r2SCAN meta-GGA gives As substituting for O (site 2 of 4) in Cs2Li2TiO4 (P-1) (1 in 16) an a-axis lattice constant of 5.764 angstrom, a b lattice parameter of 5.925 angstrom, a lattice parameter c of 10.17 angstrom, an average nearest-neighbor distance at the doped site of 2.500 angstrom and a lattice volume change on a per-atom basis of 9.294 %. WC gives monoclinic InAu5(110) surface (P2/m) (film thickness 5.7 Å) (remark: doubtful: the cells may differ in a second way, such as a distortion that only some of them made, so their differences needn't come from the stated change) a DOS within ~0.2 eV of E_F of 0.245 states/eV per atom. r2SCAN meta-GGA gives tetragonal MnNb5 (P4/mmm) a DOS within ~0.2 eV of E_F of 0.923 states/eV per atom. SG4 predicts that tetragonal BiZr (P4/nmm) has a c13 of 54.08 GPa, a c33 of 132.9 GPa, a c44 of 42.06 GPa, a polycrystalline Poisson's ratio ν (Hill average) of 0.268, a polycrystalline longitudinal elastic wave velocity v_l of 3.813 km/s and a transverse acoustic velocity v_T in polycrystalline form of 2.146 km/s.